Simulation summary

DFT (r2SCAN) gives Co2Rh3Ge3 (Pbam, no. 55) a calculated band gap of 0.0 eV. hybrid DFT (HSE06) predicts that CaCl2F8 (I422, no. 97) has a calculated band gap of 5.3 eV. DFT (r2SCAN) gives Th2O2S (P-3m1, no. 164) a calculated band gap of 0.0 eV. hybrid DFT (HSE06) gives Li2SiTeO6 (R3, no. 146) a calculated band gap of 5.6 eV. hybrid DFT (HSE06) predicts that Na4PbO4 (Cmcm) has a calculated band gap of 2.9 eV. r2SCAN+rVV10 gives HfTiMnNiSi2 (P31m) a calculated band gap of 0.0 eV. DFT (r2SCAN) predicts that NaLa2Os3O11 (Pn-3, no. 201) has a calculated band gap of 0.5 eV. DFT (r2SCAN) gives Co7Pt2B (Cmcm) a calculated band gap of 0.0 eV. hybrid DFT (HSE06) gives MnWN2 (P63/mmc, no. 194) a calculated band gap of 1.2 eV. hybrid DFT (HSE06) gives TeS7 (P21, no. 4) a calculated band gap of 2.5 eV. r2SCANh gives NaAlH4 (P21/c) a calculated band gap of 4.6 eV. DFT (r2SCAN) gives Y3Ni6N (Cm, no. 8) a calculated band gap of 0.0 eV.